First-principles data

Task: estimate the r²SCAN result for Zr3InN (Pm-3m, No. 221).
Answer: heat of formation -0.96 eV atom⁻¹

Q: What does r2SCAN+rVV10 give for RbClF6 (R-3, No. 148)?
A: The heat of formation is -1.34 eV atom⁻¹.

Task: estimate the r2SCAN+rVV10 result for Rb2SnBr6 (P-3m1, No. 164).
Answer: heat of formation -1.36 eV atom⁻¹

Task: estimate the r2SCAN+rVV10 result for Sn4O7 (Pm, No. 6) (NM calculation).
Answer: heat of formation -1.74 eV atom⁻¹